Calculated properties

formula, symmetry, theory, remark, formation energy referenced to the F-43m phases of SnC and SnGe [meV per atom]
Sn4GeC3, P-43m, DFT-PBEsol, -, 217.3
Sn4Ge3C, P-43m, AM05, doubtful: it includes the strain energy of another functional's geometry, 147.0